crystal & space group & case & method & remark & result \\
\hline
a-InGaZnO$_4$ (low density, 5.24 g/cc) & - & O atom (bonded to 2 Ga and 1 Zn at 1.86 to 2.00 Å), quenched structure 2, no defects & DFT (r2SCAN) & such values missed their lab check; a learned potential made the glass & oxygen-17 quadrupolar coupling C_Q -2.21 MHz; electric field gradient asymmetry parameter 0.68 \\
AlAs (aluminum arsenide) & - & V$_{\mathrm{Al}}$ center, global-minimum configuration found for each charge state & hybrid DFT (HSE06) & the spin is unsure; not checked against measurements & acceptor level (0/-1) above E$_v$ 0.74 eV; pressure coefficient of ε(0/-1) − E$_V$ -14 meV/GPa; pressure coefficient of the (0/-1) transition level relative to the conduction band, as depth below the CBM -8 meV/GPa \\
bare TiN(100) & - & reaction Ru(EtCp)(dmpd) → Ru(EtCp)* + dmpd* (Ru(EtCp)(dmpd) = (2,4-dimethylpentadienyl)(ethylcyclopentadienyl)ruthenium) at a full inhibitor layer of pyridine (bound by pyridine → C5H4N* + ½ H2; 4.5 per nm²), 1.78 nm² cell & optB88-vdW//r2SCAN+rVV10 & not checked against measurements; from a constrained structure, not a true saddle; its electronic state is in doubt & E$_{TS}$ relative to the separated reactants 8.16 eV; reaction barrier from the adsorbed state 8.96 eV; shift of the transition-state energy by the inhibitor, inhibited less uninhibited surface, each at its best site 8.17 eV \\
C (carbon) & Fd-3m & Cl$_{\mathrm{C}}$ center, charge +1, spin 1, about C2v symmetry, nucleus: Cl with 4 C at 1.69 to 2.03 Å, part of the defect, 2.03 Å from the atom with the most spin & hybrid DFT (HSE06) & the isotropic part lacks core polarization; in a test radical the isotropic part was over 25% off the all-electron value & ³⁵Cl isotropic hyperfine coupling constant 268 MHz; anisotropic ³⁵Cl hyperfine parameter b (A∥ = a + 2b) -9.38 MHz \\
single gas-phase pair of neutral Fe and Ba atoms & - & lowest electronic state found, classical scattering, repulsive part of the potential, Fe projectile on a stationary Ba target, lab-frame energy & scalar-relativistic r2SCAN & not checked against measurements & elastic stopping cross section at 141 eV 240 eV Å²; elastic stopping cross section at 422 eV 468 eV Å²; elastic stopping cross section at 1407 eV 877 eV Å²; elastic stopping cross section at 4220 eV 1390 eV Å² \\
short-circuited Mo(110)/Hf$_{0.5}$Zr$_{0.5}$O$_2$(001)/Mo(110) capacitor with a polar Pca2_1 film & - & 8 cation planes thick, ordered alloy, bcc Mo strained to fit the film, abrupt single-domain model, polarization counted from cubic fluorite, with 1/2 O removed and 1/2 N added for each outermost cation at its top interface, polarized away from the top interface & RPBE on r2SCAN+rVV10 geometries & not checked against measurements & Δ(E$_{CBM}$ − E$_F$) at the top interface relative to the stoichiometric termination -0.11 eV \\
gas-phase dissociative electron attachment e⁻ + SiH3(SMe) → SiH3⁻ + SMe & - & - & PBE0-D3(BJ)//ωB97X-D3(BJ) & not checked against measurements & thermochemical reaction threshold ΔE(0 K) 2.15 eV \\
NH$_3$* + O* → NH$_2$* + OH* on NiSi(111) (Ni/Si termination) & - & - & RPBE//rev-vdW-DF2 & - & reaction barrier referenced to the separately adsorbed reactants 0.63 eV \\
unimolecular decomposition of TeHBr(g) to TeH(g) and Br(g) & - & - & CCSD(T)//ωB97X-D3(BJ) & not checked against measurements & energy required to break the bond at T = 0 K 1.98 eV \\
monoclinic HfO2 & P21/c & interstitial Co, in the lowest form on its migration path & hybrid DFT (HSE06) & a rival form or path lies close; not checked against measurements & trace of the relaxation volume tensor for q = +2, E$_F$ at the VBM 5.7 Å^3; relaxation volume in charge state +2 with the Fermi level at the conduction band minimum 5.8 Å^3 \\
amorphous In-Ga-Zn oxide (In:Ga:Zn = 1:3:2) & - & Zn atom (neighbours O at 2.01, 2.01, 2.09, 2.10 and 2.21 Å; nearest metal Ga at 2.88 Å; 2.74 Å from the defect) at an O vacancy (charge +2; the missing O was bonded to 2 In and 1 Zn; nearest metals In at 2.2 Å, In at 2.5 Å, Zn at 2.7 Å, Ga at 3.4 Å and Ga at 3.5 Å) & HSE06 on r2SCAN geometries & such values missed their lab check; a learned potential made the glass; includes a lasting rearrangement of the glass & ⁶⁷Zn quadrupole coupling C_Q (eQV_zz/h) 29.7 MHz; electric field gradient asymmetry parameter 0.08 \\
amorphous carbon-doped silicon oxide (SiCOH) with a methyl/Si molar ratio of two thirds (represented by Si$_{27}$C$_{18}$O$_{45}$H$_{54}$) & - & one Ar atom, at the transition state in the bottleneck of one simulation cell, centered 1.8 Å from the nearest atom of the unperturbed glass, shortest contact Ar···H 2.74 Å & r2SCAN+rVV10 & the glass is a bond-switching model & atoms-in-molecules (AIM) charge on argon -0.01 e; maximum atomic displacement of the glass 1.18 angstrom; glass strain energy 0.17 eV \\